## potassium lithium cadmium selenide KLiCdSe2 [I-4m2]
PET-OMAD-S (machine-learned potential) results
Voigt–Reuss–Hill shear modulus: 9.76 GPa
aggregate Young's modulus Y (VRH): 25.72 GPa
single-crystal elastic constant C11: 56.97 GPa
single-crystal elastic constant C12: 8.51 GPa
single-crystal elastic constant C13: 10.97 GPa
single-crystal elastic constant C33: 39.35 GPa

## Mo3S5Te [P31m]
rVV10 results
Voigt–Reuss–Hill shear modulus: 15.25 GPa
aggregate Young's modulus Y (VRH): 41.03 GPa
single-crystal elastic constant C11: 103.8 GPa
single-crystal elastic constant C12: 62.96 GPa
single-crystal elastic constant C13: 15.85 GPa

## otavite (CdCO3) [R-3c], at 3 GPa
r2SCAN meta-GGA results
Voigt–Reuss–Hill shear modulus: 37.81 GPa
aggregate Young's modulus Y (VRH): 102.8 GPa
single-crystal elastic constant C11: 217.6 GPa
single-crystal elastic constant C12: 118.0 GPa
single-crystal elastic constant C13: 97.14 GPa

## potassium sodium phosphide KNa2P [Fm-3m]
SevenNet-l3i5+D3(BJ) (machine-learned potential) results
Voigt–Reuss–Hill shear modulus: 16.57 GPa
aggregate Young's modulus Y (VRH): 41.40 GPa
single-crystal elastic constant C11: 45.78 GPa
single-crystal elastic constant C12: 18.37 GPa
single-crystal elastic constant C44: 18.81 GPa
ν_H: 0.249

## Sc2PtPd intermetallic [P4/mmm]
PET-OMat-S (machine-learned potential) results
Voigt–Reuss–Hill shear modulus: 39.71 GPa
aggregate Young's modulus Y (VRH): 107.5 GPa
single-crystal elastic constant C11: 161.4 GPa
single-crystal elastic constant C12: 103.9 GPa
single-crystal elastic constant C13: 102.8 GPa
single-crystal elastic constant C33: 156.7 GPa

## strontium beryllium nitride SrBe2N2 [I4/mcm]
PET-OMAD-S (machine-learned potential) results
Voigt–Reuss–Hill shear modulus: 68.72 GPa
aggregate Young's modulus Y (VRH): 169.4 GPa
single-crystal elastic constant C11: 269.7 GPa
single-crystal elastic constant C12: 159.7 GPa
single-crystal elastic constant C13: 31.89 GPa
single-crystal elastic constant C33: 114.2 GPa

## Cu3GeN [Pm-3m]
PET-OMat-S (machine-learned potential) results
Voigt–Reuss–Hill shear modulus: 22.94 GPa
aggregate Young's modulus Y (VRH): 64.82 GPa
single-crystal elastic constant C11: 162.5 GPa
single-crystal elastic constant C12: 104.4 GPa
single-crystal elastic constant C44: 19.58 GPa
ν_H: 0.413

## BaAgSi2P3 [P21/m]
MACE-MPA-0 (machine-learned potential) results
Voigt–Reuss–Hill shear modulus: 15.14 GPa
aggregate Young's modulus Y (VRH): 39.73 GPa
ν_H: 0.312
speed of sound (longitudinal, polycrystalline): 3.730 km/s
polycrystalline transverse sound velocity: 1.951 km/s
θ_D from the mean sound velocity: 226.8 K

## SnMg2SiP4 [I-4]
PET-OMAD-S (machine-learned potential) results
Voigt–Reuss–Hill shear modulus: 29.07 GPa
aggregate Young's modulus Y (VRH): 76.08 GPa
maximum zone-centre vibrational frequency of the computational cell: 459.2 cm⁻¹
ΔH_mix relative to MgSiP2 (I-42d) and MgSnP2 (I-42d): 2.802 meV per atom
ν_H: 0.309
speed of sound (longitudinal, polycrystalline): 6.000 km/s

## Mg2ZnPb3Se3Te3 [P31m]
PET-MAD-S 1.6 (machine-learned potential) results
Voigt–Reuss–Hill shear modulus: 16.15 GPa
aggregate Young's modulus Y (VRH): 41.73 GPa
ν_H: 0.292
speed of sound (longitudinal, polycrystalline): 3.023 km/s
polycrystalline transverse sound velocity: 1.639 km/s
θ_D from the mean sound velocity: 173.0 K

## lithium indium oxide LiInO2 [I-42d]
MACE-MPA-0 (machine-learned potential) results
Voigt–Reuss–Hill shear modulus: 23.68 GPa
aggregate Young's modulus Y (VRH): 62.93 GPa
single-crystal elastic constant C11: 68.00 GPa
single-crystal elastic constant C12: 53.98 GPa
single-crystal elastic constant C13: 55.76 GPa
single-crystal elastic constant C33: 92.93 GPa

## Ba3SrSbBr5 [Imm2]
PET-OMat-S+D3(BJ) (machine-learned potential) results
Voigt–Reuss–Hill shear modulus: 10.78 GPa
aggregate Young's modulus Y (VRH): 27.86 GPa
maximum zone-centre vibrational frequency of the computational cell: 139.5 cm⁻¹
ν_H: 0.293
speed of sound (longitudinal, polycrystalline): 2.942 km/s
polycrystalline transverse sound velocity: 1.593 km/s

## beryllium sodium tin sulfide BeNa2SnS4 [I-4]
PET-OMat-S (machine-learned potential) results
Voigt–Reuss–Hill shear modulus: 15.41 GPa
aggregate Young's modulus Y (VRH): 40.33 GPa
single-crystal elastic constant C11: 72.09 GPa
single-crystal elastic constant C12: 25.44 GPa
single-crystal elastic constant C13: 29.66 GPa
single-crystal elastic constant C33: 32.06 GPa

## Ca3CdF8 [Pm-3m]
PET-OMAD-S (machine-learned potential) results
Voigt–Reuss–Hill shear modulus: 37.93 GPa
aggregate Young's modulus Y (VRH): 100.1 GPa
maximum zone-centre vibrational frequency of the computational cell: 390.4 cm⁻¹
ΔH_mix relative to CaF2 (Fm-3m) and CdF2 (Fm-3m): 0.975 meV per atom
ν_H: 0.320
speed of sound (longitudinal, polycrystalline): 5.963 km/s

## CoAu3 [P4/mmm]
EAM (force field) results
remark: not the ground state
Voigt–Reuss–Hill shear modulus: 37.68 GPa
aggregate Young's modulus Y (VRH): 105.5 GPa
single-crystal elastic constant C11: 236.4 GPa
single-crystal elastic constant C12: 132.8 GPa
single-crystal elastic constant C13: 162.0 GPa
single-crystal elastic constant C33: 190.4 GPa

## tantalum vanadium carbide TaVC [P31m]
SevenNet-0 (machine-learned potential) results
Voigt–Reuss–Hill shear modulus: 61.87 GPa
aggregate Young's modulus Y (VRH): 170.4 GPa
single-crystal elastic constant C11: 313.8 GPa
single-crystal elastic constant C12: 196.8 GPa
single-crystal elastic constant C13: 192.3 GPa
single-crystal elastic constant C33: 292.3 GPa

## Fe3PtNi2 [Cmmm]
EAM (force field) results
Voigt–Reuss–Hill shear modulus: 45.38 GPa
aggregate Young's modulus Y (VRH): 124.3 GPa
ν_H: 0.370
speed of sound (longitudinal, polycrystalline): 4.372 km/s
polycrystalline transverse sound velocity: 1.986 km/s
θ_D from the mean sound velocity: 294.9 K

## AlNi2Pt2Co4Si3 [Fmm2]
PET-OMat-S (machine-learned potential) results
Voigt–Reuss–Hill shear modulus: 53.96 GPa
aggregate Young's modulus Y (VRH): 146.4 GPa
maximum zone-centre vibrational frequency of the computational cell: 421.6 cm⁻¹
ΔH_mix relative to Co2PtNiSi2 (P-4m2) and Co2PtNiAl2 (P-4m2): -8.101 meV per atom
ν_H: 0.356
speed of sound (longitudinal, polycrystalline): 5.241 km/s

## magnesium cadmium mercury sulfide MgCdHgS3 [Cm]
PET-MAD-S 1.6+D3(BJ) (machine-learned potential) results
Voigt–Reuss–Hill shear modulus: 15.30 GPa
aggregate Young's modulus Y (VRH): 42.31 GPa
ν_H: 0.382
speed of sound (longitudinal, polycrystalline): 4.032 km/s
polycrystalline transverse sound velocity: 1.760 km/s
θ_D from the mean sound velocity: 204.3 K

## Rb4CsI2Cl3 [Immm]
HSE12s results
Voigt–Reuss–Hill shear modulus: 5.85 GPa
aggregate Young's modulus Y (VRH): 15.03 GPa
maximum zone-centre vibrational frequency of the computational cell: 132.5 cm⁻¹
ΔH_mix relative to CsRb4I5 (Immm) and CsRb4Cl5 (Immm): 30.30 meV per atom
ν_H: 0.285
speed of sound (longitudinal, polycrystalline): 2.480 km/s

## TiTaNb [P3m1]
PET-OMat-S (machine-learned potential) results
Voigt–Reuss–Hill shear modulus: 34.55 GPa
aggregate Young's modulus Y (VRH): 96.14 GPa
single-crystal elastic constant C11: 190.4 GPa
single-crystal elastic constant C12: 130.9 GPa
single-crystal elastic constant C13: 120.5 GPa
single-crystal elastic constant C33: 203.6 GPa

## Ir3Na3Se5S [Cm]
DFT (PBEsol) results
Voigt–Reuss–Hill shear modulus: 30.80 GPa
aggregate Young's modulus Y (VRH): 79.20 GPa
maximum zone-centre vibrational frequency of the computational cell: 309.1 cm⁻¹
ΔH_mix relative to NaIrS2 (R-3m) and NaIrSe2 (R-3m): 5.339 meV per atom
ν_H: 0.286
speed of sound (longitudinal, polycrystalline): 3.701 km/s

## LuBa2PO6 [Fm-3m]
MACE-MPA-0 (machine-learned potential) results
Voigt–Reuss–Hill shear modulus: 93.09 GPa
aggregate Young's modulus Y (VRH): 230.4 GPa
single-crystal elastic constant C11: 253.2 GPa
single-crystal elastic constant C12: 93.01 GPa
single-crystal elastic constant C44: 102.9 GPa
ν_H: 0.238

## SnCs2Br4I2 [I4/mmm]
PET-OMat-S+D3(BJ) (machine-learned potential) results
Voigt–Reuss–Hill shear modulus: 5.76 GPa
aggregate Young's modulus Y (VRH): 14.93 GPa
single-crystal elastic constant C11: 20.21 GPa
single-crystal elastic constant C12: 5.43 GPa
single-crystal elastic constant C13: 10.60 GPa
single-crystal elastic constant C33: 16.50 GPa